PBEsol gives B4Co3LaO12 (R32) a volumetric mass density of 4.987 g/cm3, a mean distance to the closest neighbouring atom of 1.500 Å, a unit-cell parameter a of 9.330 Å, a lattice constant c of 7.301 Å and an average distance from the Co site to its 6 nearest neighbors of 1.905 Å. PBEsol predicts that GeP4Si2 (P2_1/m) has a calculated band-gap energy of 0.00 eV. rev-vdW-DF2 gives Mg3SSeTe (P3m1) a hole conductivity effective mass (directional harmonic mean) of 0.467 m₀. PBE gives Al2O6SnSr (I-42m) (remark: doubtful: it includes the strain energy of another functional's geometry) an E_f of -2.36 eV/atom.